the study of a defect (r2SCAN+rVV10, along one configuration coordinate) predicts that Zn_Ga in GaTeI [Pnma] has a Huang-Rhys factor of the defect of 33.3.

the study of a defect (r2SCAN+rVV10, along one configuration coordinate) gives Pd_Ag in AlBeCdAgS4 [Pc] a Huang-Rhys factor of the defect of 11.0 and a room-temperature linewidth of the acceptor emission band of 0.35 eV.

the study of a defect (r2SCAN, along one configuration coordinate) gives P_S in CdAg2GeS4 [Pna2_1] a Huang-Rhys factor of the defect of 5.2 and a room-temperature linewidth of the acceptor emission band of 0.23 eV.